Calculated properties

copper (space group #225), Ni-S complex formed by replacing two Cu atoms with one Ni and one S, 108-site supercell, 3.66 Å apart, on lattice sites 3.57 Å apart, sharing 4 host neighbours by PBEsol on rescaled r²SCAN geometries (remark: the same calculation in r2SCAN missed its lab check on indium's pairs in Cu and Ag) => E_bind (> 0 attractive, < 0 repulsive) -0.023 eV
ruthenium (space group #194), Cu_Ru-O_i pair, 96-site supercell by RPBE on rescaled r²SCAN geometries (remark: not checked against measurements; the interaction reaches far, so further shells and periodic images may matter) => Eb of the most stable configuration found (Eb > 0 for attraction) 0.445 eV
molybdenum (space group #229), Mn_Mo-H_i pair, 108-site supercell, 1.75 Å apart, sharing 2 host neighbours, H beside 3 Mo by r²SCAN (remark: not checked against measurements; the functionals find different magnetic states; this functional magnetizes the host in some of these cells, perhaps spuriously) => E_bind (> 0 attractive, < 0 repulsive) 0.276 eV